Calculated properties

Within r2SCAN+U, AgCuZnF6 (C2/c) is found to have a mean Bader charge (Ag) of 1.29 e, a mean Bader charge (Cu) of 1.45 e, a mean Bader charge (Zn) of 1.53 e and a mean Bader charge (F) of -0.71 e.
Cs4Ge2S7 (C2/c) was studied in r2SCAN+rVV10, where its mean Bader charge (Cs) equals 0.82 e, its mean Bader charge (Ge) equals 1.39 e and its mean Bader charge (S) equals -0.87 e.
Within r2SCAN+rVV10, SnBr4 (P2_1/c) is found to have a mean Bader charge (Sn) of 1.73 e and a mean Bader charge (Br) of -0.43 e.
CaNiCu2Ga4 (R-3m) was studied in r2SCAN meta-GGA, where its mean Bader charge (Ca) equals 1.39 e, its mean Bader charge (Ni) equals -0.35 e, its mean Bader charge (Cu) equals -0.33 e and its mean Bader charge (Ga) equals -0.10 e.
Within r2SCAN meta-GGA, CaZrNi10 (Pmmm) is found to have a mean Bader charge (Ca) of 1.35 e, a mean Bader charge (Zr) of 1.78 e and a mean Bader charge (Ni) of -0.31 e.
Ba3TiAs4 (Pnma) was studied in r2SCAN+rVV10, where its mean Bader charge (Ba) equals 1.31 e, its mean Bader charge (Ti) equals 1.43 e and its mean Bader charge (As) equals -1.34 e.
Within r2SCAN meta-GGA, Ca2Pt3Ge5 (Ibam) is found to have a mean Bader charge (Ca) of 1.43 e, a mean Bader charge (Pt) of -1.15 e and a mean Bader charge (Ge) of 0.11 e.
Na2Ag3Cd (R-3m) was studied in r2SCAN meta-GGA, where its mean Bader charge (Na) equals 0.79 e, its mean Bader charge (Ag) equals -0.48 e and its mean Bader charge (Cd) equals -0.13 e.